## α-cristobalite SiO<sub>2</sub> (101) with silanol number α<sub>OH</sub> = 4.9 nm⁻² (single silanols), O atom (in C3H11AlNO3; bonded to O and Al; accepting an H bond from O) of the adsorbed product of the step O-AlH2(NMe3)* + O3 → O-AlH(NMe3)(OOOH)* (earlier: AlH3(NMe3) binds at O-H and loses H as H2), surface coverage 0.61 nm⁻²
PBEsol ΔSCF on r2SCAN+rVV10 geometries results
remark: not checked against measurements; the product may have lower forms; less sure, as electrons probably drifted into a level that the hole pulls down
core-level O 1s binding-energy shift (relative to O bonded to O in gaseous O3): -2.81 eV

## hydroxylated alpha-phase Al<sub>2</sub>O<sub>3</sub> (0001) with 15.3 × 10¹⁴ bridging OH groups per cm², N atom (in C4H13AlNO; bonded to 3 C and Al) of the adsorbed product of the step O-AlH2(NEtMe2)* + H2O → O-AlH(OH)(NEtMe2)* + H2 (earlier: AlH3(NEtMe2) binds at O-H and loses H as H2), surface coverage 0.73 nm⁻²
r2SCAN ΔSCF on r2SCAN+rVV10 geometries results
remark: its lab check passed, but had no case like this; the product may have lower forms
core-level N 1s binding energy (from the vacuum level of the adsorbate-free surface, calibrated to one measured line): 404.16 eV

## baddeleyite-type HfO<sub>2</sub>, Ti-N pair (Ti<sub>Hf</sub>–N<sub>O</sub>), charge -1, on the O site with 4 Hf at 2.14 to 2.25 Å, atom: N with 1 Ti at 1.94 Å and 3 Hf at 2.16 to 2.25 Å, part of the defect
HSE06 ΔSCF on r2SCAN geometries results
remark: such values missed their lab check
core-level N 1s binding-energy shift (relative to N on O's site at charge -1): 0.23 eV

## TaN (P-62m), cleavage along the (10-10) plane, ε phase
r²SCAN results
remark: this method missed its lab check; r2SCAN probably overstates the clean faces' magnetism; may depend on the slab's thickness; leaves out plastic flow and lattice trapping
Griffith mode-I fracture toughness (lowest over the crack front's directions): 1.75 MPa m^0.5
Griffith mode-I fracture toughness (highest over the crack front's directions): 1.85 MPa m^0.5